[r²SCAN+rVV10] α-cristobalite SiO2(101) surface with 4.9 single silanol groups per nm², gain peak (mostly the antisymmetric C-H stretch of CH3 bonded to Hf) in the infrared difference spectrum (after less before, reacting groups only, field normal to the surface, 20 cm-1 line width) of the step O-H* + Hf(MeCp)2Me(OMe) → O-Hf(MeCp)2Me* + MeOH, 1.6 nm² cell (remark: such values missed their lab check in r2SCAN+rVV10; the product may have lower forms): harmonic wavenumber = 3082 cm-1